DFT (PBEsol) run on CaLaPt4 [F-43m], Ni substituting for Pt, 1 in 16 finished: substitution energy = 0.86 eV
PET-MAD-S 1.6 (machine-learned potential) run on SrSn5 [Immm] finished: bulk modulus = 39 GPa
DFT (r2SCAN) run on In2Ga2Al3Sb7 [Imm2] finished: computed widest gap near the Fermi level = 0.834 eV, computed gap between filled and empty levels = 0.834 eV
SCAN+rVV10 run on KReBr6 [R-3] finished: density of states within about 0.4 eV of the Fermi level = 0.396 states/eV per atom, spin polarisation near the Fermi level = 86.04 %, largest spin moment on one atom = 1.708 μB
optB88-vdW run on ScIn2AlN4 [Amm2] finished: computed widest gap near the Fermi level = 1.330 eV, computed gap between filled and empty levels = 1.330 eV
GAM run on Pd5AuIn4 [P4/mmm] finished: density of states within about 0.4 eV of the Fermi level = 0.324 states/eV per atom
hybrid DFT (HSE06) run on MgLaNO [Pmc21], aluminum on the magnesium site (Al_Mg), substituted fraction x = 1/8 (remark: doubtful: it includes the strain energy of another functional's geometry) finished: substitution energy = -0.07 eV
PET-OMAD-S (machine-learned potential) run on Ta5W4 [I4/mmm] finished: lowest optical phonon at the zone centre (negative if imaginary) = 85.18 cm⁻¹
DFT (r2SCAN) run on Au3Ag7In2 [P3m1], neutral indium vacancy (V_In) (next to 3 Ag, 3 Au and 6 In), 48-atom simulation cell, with respect to the elemental phases (remark: doubtful) finished: defect formation energy = -0.25 eV
DFT (PBEsol) run on KBiS2 [P-3m1], neutral bismuth-on-sulfur antisite defect (Bi_S), 36-atom simulation cell, with respect to the elemental phases finished: defect formation energy = 2.88 eV
HSE06+D3 run on Pt3TeS4Se [R3], 2D sheet, thickness of 2 layers finished: computed smallest direct gap = 1.189 eV
hybrid DFT (HSE06) run on In8TeSeS2 [Cm] finished: computed band gap = 0.00 eV
hybrid DFT (HSE06) run on WAs2 [C2/m] finished: density of states within about 0.4 eV of the Fermi level = 0.280 states/eV per atom
hybrid DFT (HSE06) run on La2YCu3O6(110) surface [C2/m], 3.6 Å thick film finished: computed band gap = 3.17 eV
PET-OMat-S (machine-learned potential) run on Na2PdO3 [C2/m], lithium on the sodium site (Li_Na) (site 2 of 3), substituted fraction x = 1/12 finished: substitution energy = -0.86 eV
HISS run on KScTi2O6(001) surface [C2/c], 5.9 Å thick film finished: computed band gap = 6.03 eV
DFT (r2SCAN) run on Zn2Si3O8 [C2/m], neutral silicon-on-zinc antisite defect (Si_Zn), supercell of 26 atoms finished: computed widest gap near the Fermi level = 2.188 eV, computed gap between filled and empty levels = 1.911 eV
HISS run on AlB2N2P [I-4m2], (100) surface, 7.4 Å film (remark: doubtful: it includes the strain energy of another functional's geometry) finished: surface energy = 1.62 J/m²
DFT (r2SCAN) run on TaWSSe3 [Cm] finished: density of states within about 0.4 eV of the Fermi level = 0.321 states/eV per atom
DFT (PBEsol) run on FePd3 [P63/mmc], copper on the iron site (Cu_Fe), substituted fraction x = 1/6 finished: substitution energy = 0.22 eV
HSE12s+SOC run on Ti2RuAu(110) surface [P4/mmm], 8.6 Å thick film finished: computed band gap = 0.00 eV
rVV10 run on La2PbI2 [R-3m] finished: volume = 40.9 Å³ per atom
HISS run on Ca4YIn5 [P4/mmm] finished: density of states within about 0.2 eV of the Fermi level = 0.360 states/eV per atom
hybrid DFT (HSE06) run on VInSbF6 [P3] finished: computed widest gap near the Fermi level = 2.584 eV, computed gap between filled and empty levels = 2.584 eV, largest spin moment on one atom = 2.694 μB